Calculated properties

Ge (germanium), Ag substitutional (AgGe), net spin 0 μB at charge +1 and 1 μB at charge 0 by r²SCAN (remark: the spin is unsure; the carrier changes its orbital on the way; depends on the cell's size; such barriers missed their lab check, and real ones can be far lower) -> Marcus activation energy for electron capture by the defect in charge state +1 1.52 eV, activation barrier for capture of a hole at charge 0, Marcus model 0.00 eV